DFT results

Si(100)-(2×1), with one H on each dimer atom, band of the symmetric C-H stretch of CH2 bonded to two C (mixed with the symmetric C-H stretch of CH2 bonded to C and Si; one mode per cell) at the reacting site after the step Si-H* + Si(nPr)(OMe)3 → Si-Si(nPr)(OMe)2* + MeOH, 1.2 nm² cell by rev-vdW-DF2 (remark: not checked against measurements; the product may have lower forms) → infrared intensity (per cell, field normal to the surface) 10 km/mol
layer of atomic fluorine on the (100) surface of copper, 10.2 × 10¹⁴ F atoms/cm² by r²SCAN+rVV10 on rescaled rev-vdW-DF2 geometries (remark: the same calculation in rev-vdW-DF2 missed its lab check on pure metals) → mean adsorption energy per F atom (F taken from gaseous HF minus ½ H2, negative if exothermic) -0.47 eV
ligand substitution in water ([Au(C3H3O4)(OH)(H2O)2]⁺ + C3H2O4²⁻ ⇄ [Au(C3H2O4)2]⁻ + 3 H2O), ligand, in any protonation state: malonate by ωB97M-V/SMD//B3LYP-D4 with no outer waters (remark: this method missed its lab check; the method's mean absolute error on like measurements is 9.3 log units) → log10 of the binding constant at 25 °C 28.2, standard Gibbs energy of reaction at 25 °C -160.8 kJ/mol
gas-phase dissociative ionization e⁻ + Te(NHMe)(NEtMe) → Te(NEtMe) + NHMe⁺ (rearranged) + 2 e⁻ by r²SCAN-D4//ωB97X-D3(BJ) (remark: not checked against measurements) → thermochemical threshold energy at 0 K 7.92 eV
aqueous-phase reaction of Si(OH)3-OH with F⁻ that breaks the Si–O bond, plus 4 explicit H2O, etchant conc. 1 M, proceeding associatively by LC-ωPBE-D3(BJ)/SMD//B3LYP-D4 (remark: this method missed its lab check) → Gibbs energy of the reactant complex relative to the separated reactants (25 °C) 8.3 kJ/mol, Gibbs energy of the first transition state relative to the separated reactants (Si-F forms, 25 °C) 40.9 kJ/mol, Gibbs energy of the intermediate relative to the separated reactants (adduct, 25 °C) 31.1 kJ/mol, Gibbs energy of the second transition state relative to the separated reactants (Si-O breaks and H transfer, 25 °C) 80.4 kJ/mol, Gibbs energy of the product complex relative to the separated reactants (25 °C) 29.7 kJ/mol
outward diffusion of S at the Ru(10-11) surface, 1.5 S atoms/nm², from its most stable site 2.15 to 4.3 Å deep to that on the surface by BEEF-vdW on rescaled rev-vdW-DF2 geometries (remark: not checked against measurements; a host atom moved far off its site; the saddle leads to a state with a displaced host atom) → overall barrier (without zero-point energy) 0.30 eV
orthorhombic IrSi (Pnma), vacancy-assisted rhodium migration, starting pair Rh_Si–V_Si, lowest pair with Rh at Ir's site, cell axes with b < a < c by optB86b-vdW on r²SCAN geometries (remark: not checked against measurements; an upper bound; activation energies built on it missed their lab check) → migration barrier (along [010]) 0.90 eV, upper bound on the migration barrier (in all three dimensions) 2.03 eV, top of the highest hop in which the guest moves (above the lowest guest-vacancy pair) 0.32 eV
clean In0.25Ga0.75N(10-10) surface, reaction Ga(CH3)3(g) → Ga(CH3)2* + CH3* (dissociative adsorption; Ga(CH3)2 goes to the N atom and CH3 to the Ga atom) at two bonded surface atoms (bare Ga and bare N), surface supercell of 1.39 nm² by rev-vdW-DF2//r²SCAN+rVV10 (remark: not checked against measurements; one random arrangement of the alloy) → adsorption energy before reaction (negative if bound) -1.51 eV, reaction energy (from the separated reactants to the product) -2.27 eV